First-principles data

| formula | space group | method | remark | E_mix (ref. BeHg₃Te₄ and BeHg₃S₄, both P4̄3m) [meV/atom] |
|---|---|---|---|---|
| BeHg3Te2S2 | Cmm2 | PET-OMat-S (machine-learned potential) | doubtful: the cell and its end members may not have kept one structure | 21.49 |